First-principles data

CdHgZn2S4 (space group P1), P1 order with 58% unlike pairs by PET-OMat-S (machine-learned potential) -> energy of formation -0.58 eV/atom